Calculated properties

formula, system, functional, remark, result
Si(110) slab with H atoms on the remaining surface sites, "band of the antisymmetric C-H stretch of CH3 bonded to Si (2 modes per cell) at the reacting site before the step SiH2CH3* → SiH* + CH4(g) (at two bonded surface atoms (Si-SiH2CH3 and Si-H)), cell area 1.3 nm²", DFT (PBEsol), not checked against measurements, IIR per cell (E ⊥ surface) 0.4 km/mol
amorphous SiO2 with a surface OH density of 4.1 nm⁻², "band of the Si-O stretch of OH bonded to Si (mixed with the motion of the slab's own bonds; symmetric Si-O stretch of OH bonded to Si; 4 modes per cell) at the reacting site before the step O-H* + HfCl4 → O-HfCl3* + HCl, cell area 1.5 nm²", DFT (PBEsol), "not checked against measurements; one small patch, and a learned potential made the glass; rough, from few k-points", "IIR per cell (in-plane, x + y) 560 km/mol"